First-principles data

When a lone Al atom adsorbed on Mo(110) with both in-plane lattice constants expanded by 1.5% is calculated with r2SCAN+rVV10, the shortest distance to an Mo atom at the transition state of the lowest-barrier hop is 2.54 angstrom, the transition-state height above the clean surface's topmost atom, for the lowest-barrier hop is 2.00 angstrom, the q_Bader at the saddle point of the easiest hop is 0.56 e and the size of the adatom's Hirshfeld spin moment at the activated state of the easiest hop is 0.00 μ_B.